First-principles data

compound  symmetry  case  functional  remark  DOS within ~0.4 eV of E_F [states/eV per atom]
Cu12Sr  No. 12  neutral Cu vacancy (V_Cu) (12-fold site), 26-atom cell  BEEF-vdW  -  0.327
Zr5Pb3P  P63/mcm  neutral Pb vacancy, 36-atom cell  r²SCAN  -  0.604
SnSb3  No. 25  Bi dopant on a Sb site (Bi_Sb) (next to 2 Sb and 4 Sn), 1 in 24  SCAN+rVV10  doubtful: the cells may differ in a second way, such as a distortion that only some of them made, so their differences needn't come from the stated change  0.470
Ti3NTe  No. 63  -  optB88-vdW  -  0.723